RPBE predicts that a 3-atom Sn cluster on W(110), with half a layer of O in threefold hollows (2×1) (lowest form found, unreacted with the surface) (remark: the same calculation in r2SCAN+rVV10 missed its lab check) has a binding energy per atom relative to isolated adatoms (positive = bound) of -0.03 eV, a single-atom removal energy, referenced to an isolated adatom on the surface of -0.10 eV and a binding energy per atom relative to free atoms (positive = bound) of 2.79 eV.
HSE06+D3(BJ)//r2SCAN+rVV10 gives a cluster of 4 Sb atoms on the clean β-Si₃N₄(0001) surface (lowest form found, unreacted with the surface) (remark: the same calculation in r2SCAN+rVV10 missed its lab check; the surface is metastable, as it has a lower form) a binding energy per atom relative to isolated adatoms (positive = bound) of 0.99 eV, a binding energy per atom relative to free atoms (positive = bound) of 4.23 eV and a binding energy relative to separate adsorbed clusters of 2 and 2 atoms (positive if bound) of 0.92 eV.
r2SCAN+rVV10 gives Al_4 cluster on 1L-MoSe₂ (lowest form found, unreacted with the surface) (remark: this method missed its lab check) a binding energy per atom relative to isolated adatoms (positive = bound) of 0.73 eV, a single-atom removal energy, referenced to an isolated adatom on the surface of 1.51 eV, a formation energy per atom relative to the bulk metal of 1.63 eV, a binding energy per atom relative to free atoms (positive = bound) of 2.11 eV and a binding energy relative to separate adsorbed clusters of 2 and 2 atoms (positive if bound) of 2.14 eV.
PBEsol gives a 5-atom Zn cluster on hydroxylated monoclinic HfO2(-111), with 2.3 terminal OH and 2.3 bridging OH per nm² (lowest form found, unreacted with the surface) (remark: the same calculation in r2SCAN+rVV10 missed its lab check) a binding energy per atom relative to isolated adatoms (positive = bound) of 0.31 eV, a single-atom removal energy, referenced to an isolated adatom on the surface of 0.49 eV, a formation energy per atom relative to the bulk metal of 0.95 eV, a binding energy per atom relative to free atoms (positive = bound) of 0.63 eV and a binding energy relative to separate adsorbed clusters of 3 and 2 atoms (positive if bound) of 1.09 eV.